First-principles data

## LiF bulk in Fm-3m, etch reaction LiF(s) + C2H6(g) → Li(C2H5)(g) + HF(g)
ωB97M-V//r2SCAN+rVV10 results
remark: only r2SCAN+rVV10 has a lab check's verdict
overall reaction energy per atom removed: 5.71 eV

## AlCu in #12, magnesium incorporated on the copper sublattice, the 4i Cu site whose nearest neighbor is Al at 2.49 Å, cell with β = 125°
PBEsol results
remark: not checked against measurements
formation energy relative to that of Mg's most stable site (extreme Cu-rich limit, where a native defect costs no energy): 1.19 eV
formation energy relative to that of Mg's most stable site (extreme Al-rich limit, where a native defect costs no energy): 0.26 eV
formation energy relative to that of Mg's most stable site (chemical potentials midway between their two extremes): 0.72 eV